First-principles data

Q: What does Boltzmann equation in PET-MAD, on a structure that the potential relaxed and DFT didn't give for LaAuTe2 (Pbcm) (temperature: 300)?
A: The ratio of coherences' conductivity κ_C to total lattice thermal conductivity at room temperature (Boltzmann equation, machine-learned force field) is 18.25 %, the four-phonon scattering rate normalized to the total rate for heat-carrying phonons at room temperature (BTE with MLP force constants) is 16.8 %, the phonon mean free path at which the normalized cumulative κ_L reaches 0.5 (BTE with an MLFF, T = 300 K) is 7.1 nm, the lattice thermal conductivity κ_a at room temperature (Boltzmann transport, ML potential) is 0.40 W/m-K, the lattice thermal conductivity along the b axis at room temperature from the Boltzmann transport equation with a machine-learning potential is 0.86 W/m-K and the c-axis κ_lat at room temperature from Boltzmann transport with a machine-learned force field is 1.03 W/m-K.

Q: What does PBEsol give for Ir3Si5 (P-4n2, #118)?
A: The average volume per atom is 14.2 Å3/atom.

Task: estimate the r2SCAN, with independent particles result for LiIr2SnSi2 (P63/mmc, #194).
Answer: 193 nm k value of the film 2.14, film refractive index at 193 nm 2.39 and thickness giving an optical density (OD) of 3 at a wavelength of 193 nm 48 nm

Q: What does r2SCAN give for W2PN (P-6m2, #187)?
A: The net magnetization is 0.00 μ_B/atom.

Q: What does HSE06+D3 give for 1T-vanadium(II) chloride?
A: The computed minimum vertical gap between the valence and conduction bands is 4.31 eV, the mass density is 3.27 g/cm^3 and the E_hull (compound itself excluded from the hull) is -288 meV atom⁻¹.
In the lab, it shows a density of 3.09 g/cm³ (293 K).

Q: What does Boltzmann equation in r2SCAN give for spinel zinc cobaltite (temperature: 300, grain: 1000)?
A: The orientation-averaged phonon thermal conductivity at room temperature from r²SCAN Boltzmann transport calculations is 57.68 W/m-K, the lattice thermal conductivity along the least conductive direction at room temperature (BTE, r2SCAN) is 57.68 W/m-K, the r2SCAN Boltzmann-transport lattice thermal conductivity anisotropy (highest/lowest direction) at room temperature is 1.00, the average phonon linewidth-to-frequency ratio at room temperature from the Boltzmann transport equation with r2SCAN is 0.32 %, the wave-like tunneling fraction of the lattice thermal conductivity at room temperature from the Boltzmann transport equation with r2SCAN is 1.18 % and the κ_l,avg at room temperature and grain size d = 1000 nm from r²SCAN Boltzmann transport calculations is 43.84 W/m-K.

Task: estimate the r2SCAN result for the (-111) surface of GaVO4 (P-1).
Answer: semilocal ionisation potential IP = E_vac − E_V 7.94 eV and semilocal electron affinity χ = E_vac − E_C 5.66 eV

Q: What does r2SCAN give for MgTa2N3 (P63/mcm)?
A: The ΔE_f is -1.40 eV atom⁻¹.

Q: What does GW (G0W0@r2SCAN) give for SiBO2N (Ima2, #46)?
A: The computed E_gap is 7.41 eV.

Q: What does r2SCAN give for Ba2Nb2O5 (P4/mmm, #123)?
A: The bulk elastic modulus is 131 GPa.

Task: estimate the r2SCAN+rVV10 result for ZnIn5O8 (F-43m, #216).
Answer: ΔE_f -1.76 eV atom⁻¹

Q: What does r2SCAN give for Ca4Ta2O9 (P-3c1)?
A: The average volume per atom is 13.4 Å3/atom.